Computed values

Calculations on the Li<sub>i</sub>-V<sub>Hf</sub> associate in monoclinic HfO<sub>2</sub> (space group P2<sub>1</sub>/c) with hybrid DFT (HSE06) (remark: the atom fills the vacancy; v_Hf(-4) may not be converged; some electrons of Li_i(-1) may be the host's own) yield an E<sub>b</sub> for Fermi level at the conduction band minimum (isolated defects minus complex) of 3.37 eV. Calculations on the V<sub>O</sub>-Ga<sub>Zr</sub> associate in monoclinic ZrO<sub>2</sub> (space group P2<sub>1</sub>/c) with DFT (r2SCAN) yield an E<sub>b</sub> for Ga<sub>Zr</sub><sup>×</sup> + V<sub>O</sub><sup>••</sup> -> (Ga<sub>Zr</sub>-V<sub>O</sub>)<sup>••</sup> (isolated defects minus complex) of 0.88 eV, an E<sub>b</sub> for Ga<sub>Zr</sub>′ + V<sub>O</sub><sup>••</sup> -> (Ga<sub>Zr</sub>-V<sub>O</sub>)<sup>•</sup> (isolated defects minus complex) of 1.17 eV, an E<sub>b</sub> for Ga<sub>Zr</sub>′ + V<sub>O</sub><sup>×</sup> -> (Ga<sub>Zr</sub>-V<sub>O</sub>)′ (isolated defects minus complex) of 1.41 eV and an E<sub>b</sub> for Ga<sub>Zr</sub>′ + V<sub>O</sub>′ -> (Ga<sub>Zr</sub>-V<sub>O</sub>)′′ (isolated defects minus complex) of 1.31 eV.